## gas-phase reaction Mo(cyclo[CH2CHCHCHCHCHCH])(CO)2 + SiF(OH)(OSiH3)2 → MoH(cyclo[CH2CHCHCHCHCHCH])(OSiF(OSiH3)2)(CO)2, second reactant: a molecular model of a silanol beside a fluoride; surface modeled: silica
ωB97M-V//ωB97X-D3(BJ) results
remark: not checked against measurements
activation enthalpy at 298 K (from separated reactants, singlet path): -12.7 kJ/mol

## SiO2 on Si0.75Ge0.25(001) strained to Si, Si dangling bond (backed by two Si and one Ge, a centre of the Pb family) near the interface, 0.9 Å into the Si0.75Ge0.25 from interface 1, total charge +1, reaction: Si-H + H on an anion → bare Si + H2
r2SCAN + transition-state theory with a kT/h prefactor results
remark: one path at one site in one model; the reactants have a lower arrangement; a lower spin state wasn't relaxed; the same calculation in HSE06 missed its lab check
log10 of the zero-point-corrected forward rate per second (at 125 °C): 7.7
log10 of the zero-point-corrected forward rate per second (at 400 °C): 10.1